r2SCAN run on Ni₂Th₇O₁₂ (nickel thorium oxide) (space group Cmmm) (remark: the magnetic order is undecided) finished: maximum atomic magnetic moment μ_max = 0.14 μB, saturation magnetic polarisation J_s = 0.00 T, absolute value of the spin polarization at E_F = 0.00 %, magnetic energy difference ΔE = E_other − E_FM (lowest-energy other order) = -1 meV per magnetic atom
r²SCAN+rVV10 run on SrAlSiN₃ (space group Cc) finished: theoretical density = 4.21 g/cm^3, E_hull (compound itself excluded from the hull) = 1 meV/atom, crystal binding energy relative to isolated atoms = 5.68 eV atom⁻¹ [experimental value: SrAlSiN3 (orthorhombic, Cmc21): density = 4.145 g/cm³ (calculated from X-ray cell)]